Computed values

At the r2SCAN+rVV10 level, BaSc2Sb2O [P4/mmm, No. 123] shows a ⟨ε_2^inter⟩ (800–2500 nm) of 8.1.
According to DFT-r2SCAN, Sc4PdPtCu2 [R-3m, No. 166] has a ⟨ε_2^inter⟩ (800–2500 nm) of 24.
According to DFT-r2SCAN, Sc2ZrNi3Al3 [Amm2] has a ⟨ε_2^inter⟩ (800–2500 nm) of 27.
According to DFT-r2SCAN, HfCuAg [P4/nmm, No. 129] has a ⟨ε_2^inter⟩ (800–2500 nm) of 25.
At the DFT-r2SCAN level, Mg2Rh4GaSn [P4/mmm, No. 123] shows a ⟨ε_2^inter⟩ (800–2500 nm) of 22.
At the DFT-r2SCAN level, Y6PdAl2 [P42/mnm, No. 136] shows a ⟨ε_2^inter⟩ (800–2500 nm) of 39.
According to DFT-r2SCAN, Ti2Ir3In [P4/mmm, No. 123] has a ⟨ε_2^inter⟩ (800–2500 nm) of 32.
According to DFT-r2SCAN, L10 VRh has a ⟨ε_2^inter⟩ (800–2500 nm) of 21.
According to DFT-r2SCAN, BaMg2CoH8 [P-3m1, No. 164] has a ⟨ε_2^inter⟩ (800–2500 nm) of 5.8.
At the DFT-r2SCAN level, CaPd6Ag5 [Immm, No. 71] shows a ⟨ε_2^inter⟩ (800–2500 nm) of 19.
According to DFT-r2SCAN, Hf4MoGe3 [I4/mcm] has a ⟨ε_2^inter⟩ (800–2500 nm) of 37.
At the DFT-r2SCAN level, BaIn3Al [I4mm, No. 107] shows a ⟨ε_2^inter⟩ (800–2500 nm) of 28.
According to DFT-r2SCAN, Sc2Hf2Rh3 [R-3m] has a ⟨ε_2^inter⟩ (800–2500 nm) of 22.
At the DFT-r2SCAN level, YHf4Zn5 [P4/mmm, No. 123] shows a ⟨ε_2^inter⟩ (800–2500 nm) of 29.
At the DFT-r2SCAN level, Zr2MoGa [P4/mmm] shows a ⟨ε_2^inter⟩ (800–2500 nm) of 30.
According to DFT-r2SCAN, PdAg4Au2 [Cmmm, No. 65] has a ⟨ε_2^inter⟩ (800–2500 nm) of 24.
According to DFT-r2SCAN, Mn2FeSi [I4/mmm, No. 139] has a ⟨ε_2^inter⟩ (800–2500 nm) of 28.
According to DFT-r2SCAN, Ca2Cu3ZnSi4 [P-4m2, No. 115] has a ⟨ε_2^inter⟩ (800–2500 nm) of 21.
According to DFT-r2SCAN, Hf2RhAs [P21/m, No. 11] has a ⟨ε_2^inter⟩ (800–2500 nm) of 27.
According to DFT-r2SCAN, LaNi2SnSb [P4/nmm, No. 129] has a ⟨ε_2^inter⟩ (800–2500 nm) of 21.
According to DFT-r2SCAN, Co2NiPtN [P4/mmm] has a ⟨ε_2^inter⟩ (800–2500 nm) of 38.
According to DFT-r2SCAN, Mo2Ga [I4/mmm, No. 139] has a ⟨ε_2^inter⟩ (800–2500 nm) of 17.
At the DFT-r2SCAN level, AgPd2Rh3Se8 [R3m, No. 160] shows a ⟨ε_2^inter⟩ (800–2500 nm) of 19.
According to DFT-r2SCAN, Pd6AlSn [P4/mmm, No. 123] has a ⟨ε_2^inter⟩ (800–2500 nm) of 34.
At the DFT-r2SCAN level, YSc2Cu4Ge4 [Immm, No. 71] shows a ⟨ε_2^inter⟩ (800–2500 nm) of 20.
At the DFT-r2SCAN level, TaRh6Ga5 [Cmmm] shows a ⟨ε_2^inter⟩ (800–2500 nm) of 22.
According to r2SCAN+rVV10, Y8NTe3S3 [R-3m] has a ⟨ε_2^inter⟩ (800–2500 nm) of 26.
According to DFT-r2SCAN, Zr2Rh3Pt3 [Pmmm] has a ⟨ε_2^inter⟩ (800–2500 nm) of 26.
According to DFT-r2SCAN, CaZrAu2Ga2 [P-6m2, No. 187] has a ⟨ε_2^inter⟩ (800–2500 nm) of 15.
According to DFT-r2SCAN, Tc6PdPt [P-6m2, No. 187] has a ⟨ε_2^inter⟩ (800–2500 nm) of 51.
According to r2SCAN+rVV10, La4BiSb2Te [P2/m, No. 10] has a ⟨ε_2^inter⟩ (800–2500 nm) of 1.8.
According to DFT-r2SCAN, Hf2VAl [P4/mmm, No. 123] has a ⟨ε_2^inter⟩ (800–2500 nm) of 26.